Q: What does r²SCAN+rVV10 give for a surface Zn atom (bonded to 4 O; 2.6 Å below the adsorbate-free surface's top heavy atom) beside intact adsorbed HfCl4 on amorphous InGaZnO4 with 6.9 OH per nm² (coverage 0.86 per nm²) (remark: one small patch, and a learned potential made the glass; the surface is metastable, as it has a lower form; a bond of the surface opens)?
A: The minimum bond distance r_min(Zn–O) is 1.90 Å and the d_max(Zn–O) is 2.02 Å.